| Crystal | Case | Method | Remark | Result |
|---|---|---|---|---|
| V_O defect in amorphous In-Ga-Zn oxide, In/Ga/Zn = 10/1/1 | EF − E_CBM = 0, Δμ = 0 with respect to ½O₂ | HSE06 (relaxed in HSE06) | a learned potential made the glass; not checked against measurements | standard deviation of the defect formation energy across sites (q = +2) 0.66 eV |
| F occupying the oxygen site in amorphous 1:1:2 In-Ga-Zn oxide | EF − E_CBM = 0, vs. ½F₂ and ½O₂ | DFT (r2SCAN) | a learned potential made the glass; not checked against measurements | standard deviation of the defect formation energy across sites (q = +1) 0.25 eV |
| a-In-Ga-Zn-O (In:Ga:Zn = 1:4:1) containing an F_i defect | EF − E_CBM = 0, Δμ = 0 with respect to ½F₂ | HISS | a learned potential made the glass; not checked against measurements | standard deviation of the defect formation energy across sites (q = -1) 0.37 eV |
| oxygen vacancy (V_O) in amorphous InGaZnO₄ quenched at 3 K/ps | EF − E_CBM = 0, Δμ = 0 with respect to ½O₂ | HSE06 (relaxed in HSE06) | a learned potential made the glass; not checked against measurements; some of its traps are shallow in r2SCAN, and may ionise in a larger cell | standard deviation of the defect formation energy across sites (q = 0) 0.41 eV |
| F on O's site in amorphous In-Ga-Zn oxide (In:Ga:Zn = 4:2:3) | Fermi level at the conduction band minimum, against ½F2 and ½O2 | DFT (r2SCAN) | a learned potential made the glass; not checked against measurements; some of its traps are shallow in r2SCAN, and may ionise in a larger cell | standard deviation of the defect formation energy across sites (q = -1) 0.43 eV |
| interstitial F in non-crystalline In-Ga oxide of metal ratio In:Ga = 1:2 | EF − E_CBM = 0, Δμ = 0 with respect to ½F₂ | HSE06 (relaxed in HSE06) | a learned potential made the glass; not checked against measurements | standard deviation of the defect formation energy across sites (q = -1) 0.28 eV |
| an O vacancy in amorphous In-Ga oxide (In:Ga = 2:1) | Fermi level at the conduction band minimum, against ½O2 | hybrid DFT (HSE06) | a learned potential made the glass; not checked against measurements; some of its traps are shallow in r2SCAN, and may ionise in a larger cell | standard deviation of the defect formation energy across sites (q = 0) 0.46 eV |
| Cl occupying the oxygen site in amorphous 2:3:1 In-Ga-Zn oxide | EF − E_CBM = 0, vs. ½Cl₂ and ½O₂ | HSE06 (relaxed in HSE06) | a learned potential made the glass; not checked against measurements | standard deviation of the defect formation energy across sites (q = +1) 0.42 eV |
| one F atom replacing one O atom in a-In₂O₃ | EF − E_CBM = 0, vs. ½F₂ and ½O₂ | hybrid DFT (HSE06) | a learned potential made the glass; not checked against measurements; the sites that gave a value needn't be typical; some sites trap no further electrons; some of its traps are shallow in r2SCAN, and may ionise in a larger cell | standard deviation of the defect formation energy across sites (q = -1) 0.79 eV |
| an O vacancy in amorphous In-Ga-Zn oxide (In:Ga:Zn = 2:1:1) | Fermi level at the conduction band minimum, against ½O2 | HISS | a learned potential made the glass; not checked against measurements | standard deviation of the defect formation energy across sites (q = +2) 0.77 eV |
| O vacancy binding two H atoms in amorphous In-Ga-O (In:Ga = 3:1) | EF − E_CBM = 0, vs. ½O₂ and ½H₂ | DD-PBE0 | a learned potential made the glass; not checked against measurements | standard deviation of the defect formation energy across sites (q = +2) 0.51 eV; standard deviation of the defect formation energy across sites (q = 0) 0.28 eV |
| interstitial F in non-crystalline In-Zn oxide of metal ratio In:Zn = 1:5 | EF − E_CBM = 0, Δμ = 0 with respect to ½F₂ | DD-PBE0 | a learned potential made the glass; not checked against measurements | standard deviation of the defect formation energy across sites (q = -1) 0.36 eV |